Computed values

Formula, Case, Theory, Remark, Local s spin magnetization inside the PAW sphere [electrons], p-projected spin density integrated over the atomic PAW sphere [electrons], Spin-up minus spin-down d occupation in the atom's PAW sphere [electrons]
amorphous In-Ga-Zn oxide (In:Ga:Zn = 1:3:2), "Ga atom (neighbours O at 1.82, 1.82 and 1.86 Å; nearest metal Zn at 2.93 Å; 1.79 Å from the defect) at an O vacancy (charge +1; the missing O was bonded to 1 In and 2 Ga; nearest metals Ga at 1.8 Å, Ga at 1.9 Å, In at 2.7 Å, Zn at 3.4 Å and In at 3.5 Å)", LAK on r²SCAN geometries, a learned potential made the glass; this form is never the stable one in HSE06, 0.042, 0.066, 0.012